Task: estimate the DFT-r2SCAN result for Ga5AlP5As (P3m1, no. 156).
Answer: hole mass (harmonic mean over directions) 0.275 m_e

Task: estimate the PBEsol+D3(BJ) result for SiClF3 (chlorotrifluorosilane) (Cmc21, no. 36) (pressurized to 3 GPa) (remark: doubtful).
Answer: hole mass (harmonic mean over directions) 2.947 m_e

Task: estimate the DFT-PBEsol result for Ga2Al4P5As (P3m1).
Answer: hole mass (harmonic mean over directions) 0.343 m_e

Task: estimate the DFT-r2SCAN result for Ba3NiNb2O9 (P-3m1) (remark: doubtful).
Answer: hole mass (harmonic mean over directions) 3.845 m_e

Task: estimate the DFT (LDA) result for SiSe2 (silicon diselenide) (P-3m1, no. 164) (under biaxial strain of +2.25% in the (0001) plane, other dimensions fixed).
Answer: hole mass (harmonic mean over directions) 0.819 m_e, energy relative to the unstrained cell 12.64 meV/atom and mean in-plane stress, positive in tension 4.198 GPa

Task: estimate the DFT (LDA) result for C5H3I2N (Fmm2, no. 42).
Answer: hole mass (harmonic mean over directions) 0.879 m_e

Task: estimate the SCAN result for hexagonal molybdenum ditelluride (remark: doubtful).
Answer: hole mass (harmonic mean over directions) 1.419 m_e

Task: estimate the DFT-PBEsol result for Zr2Si5C7 (R3m, no. 160).
Answer: hole mass (harmonic mean over directions) 0.332 m_e

Q: What does DFT-r2SCAN give for Ca3HfGeO7 (I4mm, no. 107)?
A: The hole mass (harmonic mean over directions) is 1.341 m_e.

Q: What does DFT-r2SCAN give for Na2LiCa6N3Te3 (C2/m, no. 12)?
A: The hole mass (harmonic mean over directions) is 0.449 m_e.

Task: estimate the DFT-PBEsol result for yttrium gallium nitride (YGaN2) (C2/m, no. 12) (in the YInN2 lattice).
Answer: hole mass (harmonic mean over directions) 0.321 m_e

Q: What does DFT-r2SCAN give for strontium scandium sulfide (SrSc2S4) (I422, no. 97)?
A: The hole mass (harmonic mean over directions) is 1.172 m_e.

Q: What does PBEsol+D3(BJ) give for C14H12N2O4 (P-1, no. 2) (pressurized to 6 GPa) (remark: doubtful)?
A: The hole mass (harmonic mean over directions) is 5.253 m_e.

Task: estimate the MS-PBEl result for Ga2F3 (C2/m) (at 4 GPa) (remark: doubtful).
Answer: hole mass (harmonic mean over directions) 1.942 m_e

Task: estimate the rVV10 result for C22H12N2O2S (P-1) (at 4 GPa) (remark: doubtful).
Answer: hole mass (harmonic mean over directions) 2.886 m_e

Task: estimate the DFT-r2SCAN result for ilmenite-type magnesium metasilicate (under uniaxial strain of -1.5% in the [1-100] direction) (remark: doubtful).
Answer: hole mass (harmonic mean over directions) 2.298 m_e